orthorhombic MgPtSc (Cmcm, #63), ε_biax = -4.5% in the (001) plane, all other strains zero
functional: r²SCAN
electronic density of states near the Fermi level (within about 0.2 eV): 0.562 states/eV per atom
strain-induced change in total energy: 67.50 meV per atom
mean in-plane normal stress in the tension-positive convention: -14.27 GPa

tetragonal AlLa₂Te (P4/mmm, #123)
functional: PBEsol
remark: without LO-TO splitting
highest phonon wavenumber at q = 0 (without LO–TO splitting): 199 cm^-1

trigonal Mo₂Si (P-3m1, #164)
functional: PBEsol
average volume per atom: 14 Å³ per atom

tetragonal Au₂CaSi₂ (I4/mmm, #139)
functional: PET-MAD-S 1.6 (machine-learned potential)
E_f: -0.5 eV/atom

hexagonal Au₃Ru (P-6m2, #187)
functional: WC
electronic density of states near the Fermi level (within about 0.2 eV): 0.820 states/eV per atom
average vF: 4.341 10⁵ m/s
degree of spin polarisation around EF: 15.54 %
maximum atom-resolved spin moment: 0.876 μ_B

monoclinic S₅SeSr₆ (C2/m, #12), (001) plane strained biaxially by +1.5%
functional: MACE-MPA-0 (machine-learned potential)
average volume per atom: 29 Å³ per atom

hexagonal CoSiV (P-62m, #189)
functional: PBEsol
remark: without LO-TO splitting
highest phonon wavenumber at q = 0 (without LO–TO splitting): 478 cm^-1

trigonal Cd₇MgTe₈ (P3m1, #156)
functional: PET-OMat-S (machine-learned potential)
average volume per atom: 36 Å³ per atom

monoclinic AlLaTe₂ (Pm, #6)
functional: PET-OMat-S (machine-learned potential)
frequency of the lowest Γ-point optical mode (negative values denote imaginary frequencies): 72.86 cm^-1

monoclinic Ag₂Ga₂STe₃ (C2, #5)
functional: mTASK
harmonic mean of the directional hole effective masses: 0.286 m₀

tetragonal BiCs₂Mg₂P (P4mm, #99)
functional: LDA
average volume per atom: 31 Å³ per atom

cubic Ba₂GaNbO₆ (Fm-3m, #225)
functional: r²SCAN
remark: without LO-TO splitting
highest phonon wavenumber at q = 0 (without LO–TO splitting): 769 cm^-1